N diffusion along the coincidence interface of Mo(001) with TiN(001), 8:9 coincidence cell, rotation angle 45°, TiN strained by -0.7% and -0.7%; RPBE (remark: the same calculation in r2SCAN missed its lab check; an idealized interface); N_i migration barrier, [010] direction: 1.07 eV; N_i migration barrier, [-100] direction: 1.07 eV
N diffusion along the Σ5 (210)[001] symmetric tilt grain boundary in bcc Mo; PBEsol (remark: the same calculation in r2SCAN missed its lab check); N_i migration barrier, [1-20] direction: 1.71 eV
migration of N atoms through the bulk tungsten lattice; PBEsol (remark: the same calculation in r2SCAN missed its lab check); activation energy for interstitial N migration: 0.76 eV
N transport along the Σ5 (001) twist grain boundary in fcc Cu; PBEsol (remark: the same calculation in r2SCAN missed its lab check; may depend on the cell's width); N_i migration barrier, [310] direction: 0.49 eV; N_i migration barrier, [-130] direction: 0.50 eV